Computed values

We ran TASK on near-interface O interstitial in the o-Hf0.5Zr0.5O2(100)/a-SiO2 stack (host a-SiO2, depth from interface 1: 4.4 Å, bonded neighbors: 2 Si at q = 0, 2 Si at q = -2) (remark: one site in one model; shallow levels aren't counted; the defect moves or rebonds away from this site; its depth differs with its charge) and found that its stable charge state (E_F at VBM of orthorhombic Hf0.5Zr0.5O2) is 0.00 e and its most stable charge state for E_F at the conduction band minimum of orthorhombic Hf0.5Zr0.5O2 is -2 e.